- dissociation of adsorbed HCOOH into adsorbed HCO and adsorbed OH on Rh(111) bearing 1.9 acetylacetonate ligands per nm², 1.57 nm² cell, acac: acetylacetonate: rev-vdW-DF2 carbon-oxygen distance in the activated complex (bond being broken) 1.96 Å, magnitude of the TS imaginary frequency with the slab atoms held fixed 282 cm-1, total net Bader charge of the adsorbed species in the TS geometry -0.55 e, E_ZPE(TS) − E_ZPE(IS) -0.06 eV
- amorphous SiO2 surface bearing 1.4 free OH groups per square nanometer, etch step (*O)SiF3 + HF(g) + NH3(g) → *OH + NH3(g) + SiF4(g) (HF breaking the last Si-O back bond, with NH3 as the proton's relay; once the site has reacted with 2 HF), at the Si that starts bonded to F at 1.56, F at 1.57, F at 1.58 and O at 1.59 Å, whose 1.59 Å bond breaks, 1.45 nm² cell: HSE06-D3(BJ)//r2SCAN+rVV10 (remark: r2SCAN+rVV10 missed its lab check on barriers; a barrierless path may exist; a higher saddle may lie on the way; one patch of a glass that a learned potential made; one site of one small amorphous model; the saddle covers only a later part of the step; the surface is metastable, as it has a lower form) energy barrier measured from the path's initial state 0.38 eV, relative TS energy (separated reactants = 0) -0.97 eV, largest forward energy span between any two states of the reaction profile, including desorption 1.38 eV
- bare Ir(111), band of the umbrella of CH3 bonded to C (mixed with the antisymmetric deformation of CH3 bonded to C; one mode per cell) at the reacting site after the step Pt(MeCp)Me3 → Pt(MeCp)Me2* + Me*, 1.0 nm² cell: r2SCAN+rVV10 (remark: other bonds also changed, which the equation doesn't show; the product may have lower forms) contribution of the assigned motion to the band 74 %
- AlP (F-43m) with Se on 6.25% of the P sites (1.5×10²¹ cm⁻³), periodic array of neutral dopants, at the undoped r2SCAN lattice, no spin-orbit coupling: LAK on r2SCAN geometries (remark: not checked against measurements) zone-folding-corrected Fermi velocity ratio v_F(doped)/v_F(undoped band) 1.03, spectral weight of the band crossing E_F after unfolding 93 %, contribution of selenium orbitals to the band on the Fermi surface (FS) 3.9 %, site-projected band weight at the Fermi surface (replaced atom, before doping) 2.6 %